Simulation summary

PBEsol on r²SCAN+rVV10 geometries gives a free-standing (001) slab of polar orthorhombic (Pca21) HfO<sub>2</sub> with 6 cation layers (polar axis c, each side gains 4 H<sub>2</sub>O for every 26 Å² cell, face names follow the film's polarization when cut) (remark: not checked against measurements; the film left that phase as it relaxed, and what it became depends on the search) a slab energy in excess of the bulk crystal and free H<sub>2</sub>O at 0 K, divided by the total area of both surfaces of -1.097 J/m² and a total energy referenced to the bulk monoclinic (P21/c) crystal and isolated H<sub>2</sub>O molecules at T = 0 K of -239.1 meV per cation.